We ran r2SCAN+rVV10 on a C atom (in CO; bonded to O, and to C and Si of the surface) of reacted CO (turned into C2H3O (with CH3 from the slab, on Si)) on α-cristobalite-type SiO₂(101) with 4.9 CH₃/nm² attached to surface silicon atoms (surface coverage 0.61 nm⁻²) (remark: other products may be lower) and found that its bond length C-O is 1.22 Å, its bond length C-C (to the surface) is 1.51 Å, its bond length C-Si (to the surface) is 1.91 Å and its height above the adsorbate-free surface's top heavy atom is -0.4 Å. We ran r2SCAN+rVV10 on a C atom (bonded to O and Co, and to O of the surface) of intact adsorbed CoCp(CO)2 on OH-terminated m-HfO₂(1̄11) (terminal OH: 2.3 nm⁻², bridging OH: 2.3 nm⁻²) (surface coverage 0.76 nm⁻²) (remark: a bond of the surface opens) and found that its bond length C-O is 1.27 Å, its bond length C-Co is 1.84 Å, its bond length C-O (to the surface) is 1.34 Å and its height above the adsorbate-free surface's top heavy atom is 0.2 Å. We ran r2SCAN+rVV10 on a C atom (bonded to O, and to 3 Mo of the surface) of intact adsorbed CO on uncovered (110) face of molybdenum (surface coverage 0.89 nm⁻²) and found that its bond length C-O is 1.27 Å, its shortest bond length C-Mo (to the surface) is 1.96 Å, its longest bond length C-Mo (to the surface) is 2.32 Å and its height above the adsorbate-free surface's top heavy atom is 1.4 Å.